Computed values

Calculations on CFI-framework SiO2 at 370 K and 4 bar with PBE-D3(BJ) yield a ΔE vs. quartz of 9.08 kJ/mol per T.